Calculated properties

wurtzite GaN [P63mc], vacancy of Ga next to a vacancy of N, charge +1, spin 1/2, about C1 symmetry, nucleus: N with 4 Ga at 1.94 to 1.96 Å, 2.98 Å from the atom with the most spin by r²SCAN on HSE06 geometries (remark: in a test radical the isotropic part was over 25% off the all-electron value) → isotropic ¹⁴N hyperfine coupling a 4.79 MHz, axial ¹⁴N hyperfine coupling b (A∥ = a + 2b) 2.14 MHz
beta-silicon nitride, C on the N site, charge 0, spin 1/2, on the N site with 3 Si at a mean 1.73 Å, about C3h symmetry, nucleus: N with 3 Si at 1.73 to 1.74 Å, 2.88 Å from the atom with the most spin, mean of 6 alike by DD-PBE0 on HSE06 geometries → isotropic ¹⁴N hyperfine coupling a 2.24 MHz, axial ¹⁴N hyperfine coupling b (A∥ = a + 2b) 0.82 MHz, quadrupole coupling eQVzz/h of ¹⁴N -2.30 MHz, net spin on the atom (in its Voronoi cell) 0.012 electrons
wurtzite AlN [P63mc], Si on Al's site, charge 0, spin 1/2, about Cs symmetry, nucleus: N with 1 Si at 1.81 Å and 3 Al at 1.90 to 1.92 Å, 1.81 Å from the atom with the most spin by r²SCAN on HSE06 geometries (remark: this charge is never the stable one; in a test radical the isotropic part was over 25% off the all-electron value) → isotropic ¹⁴N hyperfine coupling a 38.4 MHz, axial ¹⁴N hyperfine coupling b (A∥ = a + 2b) 1.36 MHz